- Sn substituting for W at the (211) twin boundary in C11b WSi2, areal solute density 1/0.85 nm⁻²: RPBE (remark: not checked against measurements) energy change on moving the solute from a substitutional site in bulk WSi2 to the most stable segregation site -2.31 eV